We ran OFR2 on FeCo2Ga4 in I4/mmm (+2.4% biaxial strain in the (001) plane) (remark: doubtful) and found that its density of states within about 0.2 eV of the Fermi level is 0.448 states/eV per atom and its largest spin moment on one atom is 1.249 μB.
We ran HSE on NbZrRuN₂ in R3m and found that its density of states within about 0.2 eV of the Fermi level is 0.404 states/eV per atom.
When V2Cr3Ru in R-3m (on the lattice of Ta2Cr3Ru) is calculated with MS0, the density of states within about 0.2 eV of the Fermi level is 1.028 states/eV per atom, the spin polarisation near the Fermi level is 15.48 % and the largest spin moment on one atom is 1.227 μB.
We ran r2SCAN+D3(BJ) on Nb5Te2 in I4/mmm (+2% biaxial strain in the (001) plane) and found that its density of states within about 0.2 eV of the Fermi level is 0.806 states/eV per atom and its mean in-plane stress, positive in tension is 5.157 GPa.
We ran LDA (VWN) on Pt₂Ni in Cmmm and found that its density of states within about 0.2 eV of the Fermi level is 1.791 states/eV per atom, its spin polarisation near the Fermi level is -33.53 % and its largest spin moment on one atom is 0.578 μB.
We ran r²SCAN on CoNiCu3 in Imm2 (at 20 GPa) and found that its density of states within about 0.2 eV of the Fermi level is 0.520 states/eV per atom, its spin polarisation near the Fermi level is -40.22 % and its largest spin moment on one atom is 1.904 μB.
When Sr2LiPd4Sb3 in P-4m2 is calculated with revTPSS (remark: doubtful), the density of states within about 0.2 eV of the Fermi level is 0.406 states/eV per atom.
When Sn₄Ag₂Co in C2/m is calculated with GGA-PBEsol, the density of states within about 0.2 eV of the Fermi level is 0.367 states/eV per atom, the shear modulus (Hill average) is 39.74 GPa, the Young's modulus (Hill average) is 103.4 GPa, the Poisson's ratio (Hill average) is 0.301, the longitudinal speed of sound in a polycrystal is 4.018 km/s and the transverse speed of sound in a polycrystal is 2.143 km/s.
When AgAl3 in P63/mmc is calculated with r²SCAN, the density of states within about 0.2 eV of the Fermi level is 0.409 states/eV per atom.
We ran r²SCAN on VPd3 in Pm-3m (-1% biaxial strain in the (001) plane) (remark: doubtful: the run may have ended in a false, metastable or unconverged electronic or spin state) and found that its density of states within about 0.2 eV of the Fermi level is 1.078 states/eV per atom, its mean Fermi velocity is 2.372 10⁵ m/s, its spin polarisation near the Fermi level is 78.41 %, its energy relative to the unstrained cell is 0.601 meV/atom and its mean in-plane stress, positive in tension is -2.143 GPa.
We ran GGA-PBEsol on theta-CuAl₂ (-1.5% uniaxial strain along [100]) and found that its density of states within about 0.2 eV of the Fermi level is 0.343 states/eV per atom, its energy relative to the unstrained cell is 1.585 meV/atom and its uniaxial stress, positive in tension is -2.236 GPa.
We ran GGA-PBEsol on AlWMo₂ in P4/mmm and found that its density of states within about 0.2 eV of the Fermi level is 0.977 states/eV per atom, its mean Fermi velocity is 3.199 10⁵ m/s, its shear modulus (Hill average) is 80.27 GPa, its Young's modulus (Hill average) is 216.1 GPa, its elastic constant C11 is 307.3 GPa and its elastic constant C12 is 188.7 GPa.